* the reaction SiH2I2* → SiH2I* + I* on Ni/Si-terminated NiSi(111) precovered with 5.2 I per nm², 1.16 nm² cell: rev-vdW-DF2 (remark: the surface itself rearranges) breaking I-Si bond distance at the TS 2.75 Å, imaginary frequency of the transition state (magnitude, rigid slab) 117 cm^-1, net Bader charge of the adsorbate at the transition state -0.07 e, change in forward activation energy on including zero-point energy -0.03 eV
* surface reaction cyclo[CH(SiI)CHCHCHCH]* → cyclo[CH(Si)CHCHCHCH]* + I* over the Si-terminated (210) facet of HfSi (axes b < c < a): rev-vdW-DF2 breaking I-Si bond distance at the TS 3.81 Å, imaginary frequency of the transition state (magnitude, rigid slab) 28 cm^-1, net Bader charge of the adsorbate at the transition state -0.84 e, change in forward activation energy on including zero-point energy -0.01 eV